Calculated properties

Ba3 N3 Np2 O4 (space group P-1, triclinic), 237Np Mössbauer spectrum; DFT-r2SCAN; site-averaged isomer shift δIS (rel. to NpAl2): -42 mm/s